According to r2SCAN meta-GGA, orthorhombic perovskite O₃ScSm (112) (remark: 4f levels left out) has an ionization potential of 6.4 eV.
At the r2SCAN+rVV10 level, BeN₂W (101̄3) in P6₃mc (remark: may be polar) shows a surface energy per unit area of 3.3 J/m².
At the r2SCANh level, Ba7CrNb16O48 in Pm shows a theoretical VBM–CBM gap of 1.6 eV.
According to r2SCAN meta-GGA, GeIr₂Ni₃SbZn₄ in P3m1 has a mean atomic volume of 14 Å^3/atom.
According to r2SCAN meta-GGA, Ni2Ge in Pnma (slab: large) has a hydrogen adsorption energy minus sulfur adsorption energy with the r2SCAN meta-GGA functional of 0.98 eV.
According to r2SCAN+rVV10, the (0001) surface of Ge28Sb3 in R3m has a surface energy per unit area of 1.2 J/m².
According to r2SCAN meta-GGA, Al₂GeMgP₄ in I4̄ has a G-modulus of 43 GPa and a Young's modulus of elasticity of 110 GPa.
According to GGA-PBEsol, Ta3Sb5O16 in P-1 has a bulk modulus B0 of 104 GPa.